Computed values

Crystal  Space group  System  experiment  Method  Remark  Result
Te2As2Se  C2/m  -  Te2As2Se (amorphous): optical gap = 1.2 eV (absorption gap extrapolated to 0 K)  r2SCAN+D3(BJ)  -  calculated VBM–CBM gap 0.6 eV
ZnNbF6 (zinc niobium fluoride)  P312  pressurized to 20 GPa  -  r²SCAN  -  DOS within ~0.2 eV of E_F 1.150 states/eV per atom
BaNi3  R-3m  -1% uniaxial strain along [0001]  -  PET-OMat-S (machine-learned potential)  without LO-TO splitting  top zone-centre optical mode 254 cm⁻¹
Mg2Cd2ZnS5  I-4m2  -  -  PET-MAD-S 1.6 (machine-learned potential)  without LO-TO splitting  top zone-centre optical mode 396 cm⁻¹
Ga6PAs3Sb2  P3m1  -  -  r²SCAN  -  atomic volume 24 Å3/atom
MgZnS2 (magnesium zinc sulfide)  I-42d  uniaxial [110] strain of +1%  -  PBEsol  without LO-TO splitting  top zone-centre optical mode 349 cm⁻¹
V-Nb compound V2Nb5  R-3m  -  -  r²SCAN  -  atomic volume 17 Å3/atom
Pb4HgS3Se2  I4mm  -  -  r2SCAN+SOC  -  E_form -0.5 eV per atom
VF2Cl2  P2/c  pressurized to 6 GPa  -  r2SCAN+D3(BJ)  doubtful: two programs disagree under rVV10  cell length b 7.180 Å; shortest bond length from F to its first coordination sphere 1.860 Å; largest F–ligand distance in the first coordination shell 1.860 Å
Ag2HgSiO4  I-42m  -  -  r²SCAN  -  E_form -1.2 eV per atom
SbSeCl  Cmc21  -  -  rVV10  -  atomic volume 29 Å3/atom
BaSrAs2 (barium strontium arsenide)  P-6m2  cell parameters taken from BaCaAs2  -  PBEsol  -  DOS within ~0.2 eV of E_F 0.111 states/eV per atom
Tl3ClBr2  Immm  -  -  SevenNet-l3i5 (machine-learned potential)  -  atomic volume 37 Å3/atom
CsAgI2 (cesium silver iodide)  P4/nmm  -  -  r²SCAN  without LO-TO splitting  top zone-centre optical mode 129 cm⁻¹
MnNi4  I4/m  -  -  MEAM (force field)  -  c44 101.6 GPa; Voigt-Reuss-Hill Poisson ratio ν_VRH 0.320; isotropic aggregate V_P 5.762 km s⁻¹; polycrystalline shear wave velocity 2.967 km s⁻¹; Debye temperature (elastic) 441.7 K
Cl3F  Cmc21  -  -  sX-LDA  -  atomic volume 23 Å3/atom
Hf-Cu-Zn compound Hf4CuZn  P4/mmm  -  -  MACE-MPA-0 (machine-learned potential)  without LO-TO splitting  top zone-centre optical mode 153 cm⁻¹
BeCdSi2P4  I-4  -  -  r²SCAN  without LO-TO splitting  top zone-centre optical mode 519 cm⁻¹
MgAl2Se4 (magnesium aluminum selenide)  I-42m  -  -  PET-OMAD-S (machine-learned potential)  -  bulk elastic modulus 38 GPa
Cd3Mg2Se5 (cadmium magnesium selenide)  R3m  under +2.4% shear between [1-100] and [11-20]  -  PBEsol  -  energy difference ΔE with respect to the unstrained lattice 0.871 meV atom⁻¹; shear stress 0.425 GPa
Y3AlN4 (yttrium aluminum nitride)  R3m  -  -  r²SCAN  without LO-TO splitting  top zone-centre optical mode 754 cm⁻¹
Ba2NbS2Se2  I4/mmm  -  -  HSE06  -  calculated VBM–CBM gap 0.0 eV
K3ZnF6 (potassium zinc fluoride)  P-1  -  -  r2SCAN+D3(BJ)  doubtful: a missing or small moment may come from starting with too little spin, or none  DOS within ~0.2 eV of E_F 1.000 states/eV per atom
Ba2Sr2CuPdO4Se2  I-4m2  -  -  MACE-MPA-0 (machine-learned potential)  doubtful: the cell and its end members may not have kept one structure  energy of mixing ΔE_mix (reference states: BaSrCuO2Se and BaSrPdO2Se, both in space group I4/mmm) -22.53 meV atom⁻¹